[PBEsol] tetragonal Ba2TiSnO6 (P4/mmm), at 4 GPa (remark: doubtful): directional harmonic mean hole mass ⟨1/m_h*⟩⁻¹ = 1.082 m_0